A free-standing 0.98 nm diameter [100] nanowire of Rh [Fm-3m] (21 atoms per repeat) was studied in PBEsol + non-self-consistent spin-orbit coupling on rescaled r2SCAN geometries (remark: functionals differ widely on its moments), where its density of states at the Fermi level equals 1.49 states/(eV atom).